Calculated properties

Q: What does PBEsol give for ScCuO3 (No. 57) (on the lattice of YCuO3)?
A: The calculated direct gap Eg,dir is 1.020 eV.

Q: What does r²SCAN give for MgAs2O6 (No. 113)?
A: The calculated direct gap Eg,dir is 0.800 eV.

Q: What does optB86b-vdW give for CS2 (R-3c) (at 1 GPa)?
A: The calculated direct gap Eg,dir is 2.923 eV.

Q: What does M08-HX give for Mg2SbAs3 (Cmc21) (at 2 GPa)?
A: The calculated direct gap Eg,dir is 3.579 eV.

Q: What does LDA give for C5H4N2O3S2 (No. 2) (-3.6% biaxial strain in the (001) plane)?
A: The calculated direct gap Eg,dir is 2.203 eV.

Task: estimate the rVV10 result for C2N4O4Te3 (No. 15).
Answer: calculated direct gap Eg,dir 0.451 eV

Task: estimate the DD-PBE0 result for Ca2CdO3 (P-3m1) (on the lattice of Ca2MgO3).
Answer: calculated direct gap Eg,dir 5.388 eV

Q: What does evGW0@PBEsol give for CaZnOTe (No. 186) (on the lattice of SrZnOTe)?
A: The calculated direct gap Eg,dir is 2.778 eV.

Q: What does DD-r2SCANH give for CBrN (No. 59)?
A: The calculated direct gap Eg,dir is 8.711 eV.

Task: estimate the HSE06 result for Mg3Hg4Se7 (No. 160) (R3m order with 29% unlike pairs).
Answer: calculated direct gap Eg,dir 0.623 eV and total energy minus that of the R3m configuration in which 14% of pairs are unlike 0.869 meV/atom

Q: What does r²SCAN give for Ga5As2Sb3 (I-4m2)?
A: The calculated direct gap Eg,dir is 0.372 eV.

Q: What does HSE06 give for γ-Bi2Sn2O7 (+2% uniaxial strain along [110], other dimensions held)?
A: The calculated direct gap Eg,dir is 4.139 eV and the median energy of optical excitations is 7.238 eV.

Task: estimate the r²SCAN result for VCoNiSi3 (No. 160) (remark: doubtful: the gap is so narrow that the bands may be crossed or inverted).
Answer: calculated direct gap Eg,dir 1.028 eV

Task: estimate the HSE06+D3 result for CClF3 (No. 36).
Answer: calculated direct gap Eg,dir 8.695 eV

Q: What does vdW-DF-cx+U+SOC give for SbGaO3 (No. 160)?
A: The calculated direct gap Eg,dir is 3.501 eV.

When unstrained HgSe (F-43m) is measured, the band gap is 0.0 eV (zero-gap material).
Q: What does GW (G0W0 from HSE06) give for cinnabar-type HgSe (P3221) (+2.4% shear strain between [11-20] and [1-100])?
A: The calculated direct gap Eg,dir is 1.762 eV and the median energy of optical excitations is 4.542 eV.

Q: What does HSE06 give for K2CaPbCl6 (No. 225)?
A: The calculated direct gap Eg,dir is 5.294 eV, the hole effective mass (harmonic mean over directions) is 1.077 m0 and the median energy of optical excitations is 9.451 eV.

Task: estimate the PBE0 result for Ca2AsI (No. 156).
Answer: calculated direct gap Eg,dir 3.536 eV

Task: estimate the HSEsol result for CSe2 (No. 205) (at 1.5 GPa).
Answer: calculated direct gap Eg,dir 2.943 eV and hole effective mass (harmonic mean over directions) 0.836 m0

Task: estimate the DD-PBE0 result for KCN (No. 9) (at 0.5 GPa).
Answer: calculated direct gap Eg,dir 10.17 eV and median energy of optical excitations 15.13 eV

Q: What does HSE06+D3(BJ) give for SeOCl2 (P21/m) (at 0.5 GPa)?
A: The calculated direct gap Eg,dir is 4.363 eV and the median energy of optical excitations is 7.814 eV.

Task: estimate the r²SCAN result for Zr4Pd4In2BiSb (No. 82) (+1.5% biaxial strain in the (001) plane).
Answer: calculated direct gap Eg,dir 0.443 eV

Task: estimate the GLLB-SC result for C8H18N2O4 (No. 12) (at 2 GPa).
Answer: calculated direct gap Eg,dir 7.764 eV

Task: estimate the LAK result for K2SrPbGe2O7 (No. 143).
Answer: calculated direct gap Eg,dir 3.722 eV

Q: What does SOGGA give for ordered Mg0.1Hg0.1Zn0.8Se0.6Te0.4 (No. 5)?
A: The calculated direct gap Eg,dir is 0.777 eV.

Task: estimate the mBEEF result for Al2STe2 (No. 44).
Answer: calculated direct gap Eg,dir 3.183 eV

Task: estimate the HSE06 result for ordered Sn0.5Ge0.5Se (No. 31) (+1% uniaxial strain along [100], other dimensions held).
Answer: calculated direct gap Eg,dir 1.364 eV

Q: What does vdW-DF-C09 give for ZnHfN2 (P3m1)?
A: The calculated direct gap Eg,dir is 2.574 eV.

Task: estimate the r²SCAN result for ordered Sr0.5Ca0.5ZrO3 (No. 31).
Answer: calculated direct gap Eg,dir 4.506 eV

Q: What does r2SCAN0 give for Rb3ReO4 (Imm2) (+1.2% uniaxial strain along [001])?
A: The calculated direct gap Eg,dir is 4.202 eV and the median energy of optical excitations is 10.10 eV.

Task: estimate the SCAN+rVV10 result for Pb2Sn2HgS5 (No. 8) (+1% biaxial strain in the (001) plane).
Answer: calculated direct gap Eg,dir 0.842 eV

Q: What does HSE06 give for InGa6P4Sb3 (No. 8)?
A: The calculated direct gap Eg,dir is 0.770 eV and the median energy of optical excitations is 4.282 eV.